Calculated properties

The complex formed by C on a lattice site and interstitial N in silicon-I (total magnetic moment 0 μB for q = +1 and 1 μB for q = 0) was studied in r²SCAN (remark: such energies were too low in their lab check), where its vertical emission energy if radiative (electron capture at charge +1) equals 0.45 eV and its vertical photoionization energy (hole release from charge +1) equals 0.32 eV.
N on O's site in HfO2 (Pca21) (on the O site with 3 Hf neighbours at a mean 2.10 Å, net spin 1 μB at charge +2 and 0 μB at charge +1, in a metastable form at charge +1) was studied in r²SCAN (remark: such energies were too low in their lab check), where its vertical emission energy if radiative (electron capture at charge +2) equals 2.47 eV, its vertical photoionization energy (electron release from charge +1) equals 4.79 eV, its vertical emission energy if radiative (hole capture at charge +1) equals 0.15 eV and its vertical photoionization energy (hole release from charge +2) equals 2.47 eV.